First-principles data

[PBE0@PBE] CsAu (Pm-3m), at 4 GPa: calculated band gap = 1.35 eV [expt.: CsAu (CsCl type, Pm-3m) at ambient pressure: optical gap 2.6 eV (298 K)]
[HSE06] Sn3HgZn3S7 (R3m): calculated band gap = 0.71 eV
[HSE06+D3] C4H5NO4S (P-1, #2), (001) in-plane biaxial strain of +1.5%: calculated band gap = 5.01 eV
[EV93] Be4MgSSe4 (R3m, #160), (10-10) in-plane biaxial strain of +1%: calculated band gap = 2.65 eV
[r2SCAN] MnAl2PbO6 (R3) (remark: not the ground state): calculated band gap = 1.15 eV
[PBEsol+DMFT] HfMn3Li8 (P3m1) (remark: not the ground state): calculated band gap = 0.00 eV
[PBEsol] BeSc2SiN4 (I-42m): calculated band gap = 1.52 eV
[PBEsol] Cr2CaSrO8 (I-4m2, #119): calculated band gap = 2.36 eV